SiO$_{2}$ with an amorphous structure, one HCl molecule, at the bottleneck of one simulation cell, within a ring of 8 Si and 8 O, centered 2.03 Å from the nearest atom of the unperturbed glass, shortest contact H···O 1.91 Å | transition-state theory on r²SCAN+rVV10 (remark: not checked against measurements; a learned potential made the glass; may hold only below about 10^5 Pa; uncertain by an order of magnitude or more; a real film may be far more permeable) | log10 of that cell's dilute-gas permeability in mol/(m s Pa) at 25 °C: -36.7